## Sr(H$_2$PO$_2$)$_2$ (space group C2/c, monoclinic), (100) surface, terminated by 2 H over P, from the bulk band edges
HSE06 results
E$_{vac}$ − E$_{VBM}$: 6.90 eV

## La$_{11}$Mn$_3$C$_{18}$ (space group R-3, rhombohedral), (01-12) surface, terminated by LaC (out of La$_2$C$_3$) over LaC, C, LaC$_2$ (out of La$_2$C$_3$) and C, from the bulk band edges
r2SCAN results
E$_{vac}$ − E$_{VBM}$: 2.68 eV

## cubic GeTe (space group Fm-3m), (110) surface, ending in GeTe over GeTe, from the bulk band edges
HSE06 results
E$_{vac}$ − E$_{VBM}$: 4.33 eV

## GaAl3N4 (space group Cm), (10-1) surface, ending in Al2N2 over GaAlN2, from the bulk band edges
HSE06 results
E$_{vac}$ − E$_{VBM}$: 6.58 eV

## Ba$_2$TeF$_2$ (space group I4/mmm, tetragonal), (101) surface, terminated by half a plane of Te over F, from the bulk band edges
r2SCAN+rVV10 results
E$_{vac}$ − E$_{VBM}$: 5.28 eV

## SrZr$_4$(PO$_4$)$_6$ (space group R-3, rhombohedral), (10-14) surface, terminated by O over ZrO, from the bulk band edges
r2SCAN results
E$_{vac}$ − E$_{VBM}$: 7.56 eV

## TbFe3(BO3)4 (space group R32, no. 155), (10-11)-oriented surface, top layer 2 O, then Fe, from the bulk band edges
HSE06 results
remark: 4f levels left out
E$_{vac}$ − E$_{VBM}$: 8.35 eV

## Ag$_2$Ni$_2$TeO$_6$ (space group C2/m, monoclinic), (001) surface, terminated by half a plane of Ag over 3 O, from the bulk band edges
HSE06 results
E$_{vac}$ − E$_{VBM}$: 4.30 eV

## BaPt$_2$S$_3$ (space group P4$_1$2$_1$2, tetragonal), (100) surface, terminated by Pt over S, from the bulk band edges
r2SCAN results
E$_{vac}$ − E$_{VBM}$: 4.60 eV

## Ba$_2$In$_5$P$_5$ (space group Pnma, orthorhombic), (001) surface, terminated by InP over In and P, from the bulk band edges
r2SCAN+rVV10 results
E$_{vac}$ − E$_{VBM}$: 4.29 eV

## monoclinic Cu2GeS3 (space group Cc), (010) surface, ending in half a plane of Cu2S2 over CuGeS2, from the bulk band edges
HSE06 results
E$_{vac}$ − E$_{VBM}$: 5.65 eV

## La3BeInS7 (space group P63), (10-10) surface, ending in half a plane of In over S, from the bulk band edges
r2SCAN results
E$_{vac}$ − E$_{VBM}$: 5.41 eV

## Na$_2$ZnS$_2$ (space group Ibam, orthorhombic), (010) surface, terminated by Na over S, from the bulk band edges
HSE06 results
E$_{vac}$ − E$_{VBM}$: 5.39 eV

## CsCN$_5$ (space group P2$_1$/c, monoclinic), (011) surface, terminated by N over CsN, from the bulk band edges
r2SCAN results
E$_{vac}$ − E$_{VBM}$: 5.99 eV

## BaSm2CoO5 (space group Immm), (011) surface, ending in half a plane of Ba over O, from the bulk band edges
r2SCAN+U results
remark: 4f levels left out
E$_{vac}$ − E$_{VBM}$: 2.80 eV

## Ba2SmOsO6 (space group Fm-3m), (100) surface, ending in SmOsO4 over O, from the bulk band edges
HSE06 results
remark: 4f levels left out
E$_{vac}$ − E$_{VBM}$: 4.48 eV

## La$_2$Te$_4$O$_{11}$ (space group C2/c, monoclinic), (201) surface, terminated by O over Te, from the bulk band edges
r2SCAN results
E$_{vac}$ − E$_{VBM}$: 6.27 eV

## chalcopyrite BeSiN$_2$, (110) surface, terminated by BeSiN$_2$ over BeSiN$_2$, from the bulk band edges
HSE06 results
E$_{vac}$ − E$_{VBM}$: 7.67 eV

## AgZn$_3$InS$_5$ (space group P1, triclinic), (021) surface, terminated by AgZn$_3$InS$_5$ over S, from the bulk band edges
HSE06 results
E$_{vac}$ − E$_{VBM}$: 6.60 eV

## FeSeS (space group Pmn2$_1$, orthorhombic), (001) surface, terminated by S over Fe, from the bulk band edges
HSE06 results
E$_{vac}$ − E$_{VBM}$: 6.43 eV

## Ca5SnTe6 (space group C2/m), (101) surface, ending in Ca2Te2 (out of Ca5SnTe6) over Ca5SnTe6, from the bulk band edges
r2SCAN+rVV10 results
E$_{vac}$ − E$_{VBM}$: 4.45 eV

## Ca6NbO8 (space group Fm-3m), (111) surface, ending in half a plane of Ca over O, from the bulk band edges
HSE06 results
E$_{vac}$ − E$_{VBM}$: 3.63 eV

## LiSr$_2$Fe$_2$N$_3$ (space group C2/c, monoclinic), (110) surface, terminated by FeN over Sr, from the bulk band edges
HSE06 results
E$_{vac}$ − E$_{VBM}$: 3.05 eV

## Zn3Te2Se (space group Cc), (010) surface, ending in Zn over 2 Te, from the bulk band edges
r2SCAN+rVV10 results
E$_{vac}$ − E$_{VBM}$: 5.47 eV